* Co2V2NaSb3 (P3m1, No. 156): r2SCAN volume 20 Å³ per atom
* Al2Mg2S5 (P-3m1, No. 164): optB86b-vdW volume 20 Å³ per atom
* FePrO4 (P21/c, No. 14): r2SCANh volume 12 Å³ per atom
* SrBa8O9 (I4/mmm, No. 139): HSE06 volume 21 Å³ per atom